Simulation summary

At the r2SCAN level, ilmenite-type ZnSnO3 in R-3 (remark: doubtful: it includes the strain energy of another functional's geometry) shows an energy difference ΔE with respect to the R32 phase of -5.16 meV atom⁻¹.
According to PBEsol, KBe2BO3F2 in R-3c has an energy difference ΔE with respect to the R32 phase of 0.000 meV atom⁻¹.
At the SevenNet-l3i5+D3(BJ) (machine-learned potential) level, perovskite cadmium metastannate shows an energy difference ΔE with respect to the R32 phase of -33.14 meV atom⁻¹.
At the vdW-DF2 level, Ag3SI in Pm-3m shows an energy difference ΔE with respect to the R32 phase of 28.09 meV atom⁻¹.
At the PBEsol level, hexagonal yttrium monoaluminate in P6_3/mmc shows an energy difference ΔE with respect to the R32 phase of -140.4 meV atom⁻¹.